DFT results

compound; theory; remark; result
diffusive transport of tungsten along the Σ3[1-10](111) symmetric tilt GB in rhodium (fcc); DFT-PBEsol; the same calculation in r2SCAN missed its lab check; "[1-10] diffusion activation energy, migration plus any defect formation 3.97 eV; [11-2] diffusion activation energy, migration plus any defect formation 3.97 eV; activation energy in the easiest direction minus the bulk value -0.46 eV; activation energy in the easiest direction minus the bulk value, plus the segregation energy -0.53 eV"
Zr grain-boundary diffusion in the (10-12)[1-210] symmetric tilt GB of HCP Ru; DFT-r2SCAN; this method missed its lab check; "[1-210] diffusion activation energy, migration plus any defect formation 3.66 eV; [10-1-1] diffusion activation energy, migration plus any defect formation 4.57 eV; activation energy in the easiest direction minus the bulk value -1.09 eV; activation energy in the easiest direction minus the bulk value, plus the segregation energy -2.10 eV"